crystal & symmetry & theory & result \\
\hline
YAu3F12 & R-3c & r²SCAN & V/N 15.2 Å³ per atom \\
monoclinic OsCdPb₂O₆ & P2₁/c, #14 & HSE & theoretical bandgap Eg for a single spin orientation 2.01 eV \\